DFT results

[LDA] MnTiW (I4mm), (110) in-plane biaxial strain of +2%: density of states within about 0.2 eV of the Fermi level = 0.457 states/eV per atom, mean Fermi velocity = 4.979 10⁵ m/s
[TM] CGe6Si3 (I-4m2) (remark: doubtful): density of states within about 0.2 eV of the Fermi level = 0.043 states/eV per atom
[BLYP] La2OsRhSi4 (Amm2): density of states within about 0.2 eV of the Fermi level = 0.444 states/eV per atom
[PBEsol] Fe2Pd3Ni3 (Pmmm), -1% biaxial strain in the (001) plane: density of states within about 0.2 eV of the Fermi level = 0.808 states/eV per atom, spin polarisation near the Fermi level = -61.53 %, largest spin moment on one atom = 3.059 μB, magnetocrystalline anisotropy (positive for an easy axis) = 0.029 meV/atom, magnetocrystalline anisotropy per volume (positive for an easy axis) = 0.373 MJ/m³, orbital moment of the most magnetic element = 0.063 μB
[vdW-DF] HfWS2Te2 (P3m1): density of states within about 0.2 eV of the Fermi level = 0.246 states/eV per atom
[r2SCAN+SOC] Al5Ni4Pt (P4/m): density of states within about 0.2 eV of the Fermi level = 0.373 states/eV per atom
[r²SCAN] Y3Si7 (Cmmm): density of states within about 0.2 eV of the Fermi level = 0.304 states/eV per atom
[optB86b-vdW] CsZn4Bi3 (P4/mmm) (remark: doubtful): density of states within about 0.2 eV of the Fermi level = 0.124 states/eV per atom
[HSEsol] Sc4CAs2 (I4/mmm), on the lattice of Sc4CSb2: density of states within about 0.2 eV of the Fermi level = 0.732 states/eV per atom
[LDA] Al3CuMo2 (P4/mmm), same cell size and shape as Ti3Mo2Cu: density of states within about 0.2 eV of the Fermi level = 0.867 states/eV per atom
[r²SCAN] As4La5Sb (I4/mmm), (001) in-plane biaxial strain of -0.75%: density of states within about 0.2 eV of the Fermi level = 0.053 states/eV per atom, energy relative to the unstrained cell = 1.868 meV/atom, mean in-plane stress, positive in tension = -1.290 GPa
[HSE06] FeSi-type AlPt, +1% uniaxial strain parallel to [110]: density of states within about 0.2 eV of the Fermi level = 0.155 states/eV per atom, energy relative to the unstrained cell = 0.964 meV/atom, uniaxial stress, positive in tension = 2.186 GPa